Computed values

rhombohedral ScInMn₂O₆ in #146, Ge_In defect, 1 in 4 by PBEsol+DMFT => long-time d-shell moment in the paramagnet (maximum over sites) 4.780 μ_B, maximum short-time (τ = 0) d-shell moment 4.802 μ_B
(110)-oriented cubic TaCo₂In surface in #225, 4.3 Å film by PBEsol+DMFT => long-time d-shell moment in the paramagnet (maximum over sites) 0.242 μ_B, maximum short-time (τ = 0) d-shell moment 1.467 μ_B, ratio of the quasiparticle effective mass to the band mass 1.288
triclinic Rb₄CuSi₂O₇ in #2, V_Rb⁰ defect (11-fold site), 28-atom cell by PBEsol+DMFT => long-time d-shell moment in the paramagnet (maximum over sites) 0.637 μ_B, maximum short-time (τ = 0) d-shell moment 0.817 μ_B
tetragonal CoPtNi₃ in #107, Co_Ni⁰ defect (next to 4 Co and 8 Ni), 25-atom cell by PBEsol+DMFT => long-time d-shell moment in the paramagnet (maximum over sites) 1.338 μ_B, maximum short-time (τ = 0) d-shell moment 1.783 μ_B
tetragonal CaRuFeSi₂ in #119, V_Ru⁰ defect, 25-atom cell by PBEsol+DMFT => long-time d-shell moment in the paramagnet (maximum over sites) 0.957 μ_B, maximum short-time (τ = 0) d-shell moment 1.926 μ_B
tetragonal BaMnFeAs₂ in #119, Cd_Mn defect, 1 in 5 by PBEsol+DMFT => long-time d-shell moment in the paramagnet (maximum over sites) 3.493 μ_B, maximum short-time (τ = 0) d-shell moment 3.669 μ_B
alpha-NiMoO₄, N_O defect (site 3 of 5), 6.25% N by PBEsol+DMFT => long-time d-shell moment in the paramagnet (maximum over sites) 1.823 μ_B, maximum short-time (τ = 0) d-shell moment 1.881 μ_B
hexagonal perovskite RbCoCl3 in P63/mmc, (11-20) surface, 6.9 Å film by PBEsol+DMFT => long-time d-shell moment in the paramagnet (maximum over sites) 2.890 μ_B, maximum short-time (τ = 0) d-shell moment 2.909 μ_B
Cr6SnSi in Pm-3 by PBEsol+DMFT => long-time d-shell moment in the paramagnet (maximum over sites) 0.184 μ_B, maximum short-time (τ = 0) d-shell moment 1.975 μ_B, ratio of the quasiparticle effective mass to the band mass 1.300
Sc2CoRuC4 in P-4m2 by PBEsol+DMFT => long-time d-shell moment in the paramagnet (maximum over sites) 0.253 μ_B, maximum short-time (τ = 0) d-shell moment 1.504 μ_B, ratio of the quasiparticle effective mass to the band mass 1.279
monoclinic MoW₂VSe₅Te₃ in #6 by PBEsol+DMFT => long-time d-shell moment in the paramagnet (maximum over sites) 0.416 μ_B, maximum short-time (τ = 0) d-shell moment 1.888 μ_B, ratio of the quasiparticle effective mass to the band mass 1.240
tetragonal CrIr₂Rh in #123 by PBEsol+DMFT => long-time d-shell moment in the paramagnet (maximum over sites) 1.248 μ_B, maximum short-time (τ = 0) d-shell moment 2.395 μ_B
CuAl2O4 in I41/amd, Cd substituting for Cu, 1 in 4 by PBEsol+DMFT => long-time d-shell moment in the paramagnet (maximum over sites) 0.950 μ_B, maximum short-time (τ = 0) d-shell moment 0.977 μ_B
PdIn in Pm-3m, Ta substituting for In, 1 in 16 by PBEsol+DMFT => long-time d-shell moment in the paramagnet (maximum over sites) 0.014 μ_B, maximum short-time (τ = 0) d-shell moment 0.697 μ_B
triclinic CrW₅Os₂S₈ in #1 by PBEsol+DMFT => long-time d-shell moment in the paramagnet (maximum over sites) 0.209 μ_B, maximum short-time (τ = 0) d-shell moment 1.879 μ_B, ratio of the quasiparticle effective mass to the band mass 1.044
CuAl2-type FeGe₂, Al_Fe defect, 1 in 8 by PBEsol+DMFT => long-time d-shell moment in the paramagnet (maximum over sites) 1.188 μ_B, maximum short-time (τ = 0) d-shell moment 1.998 μ_B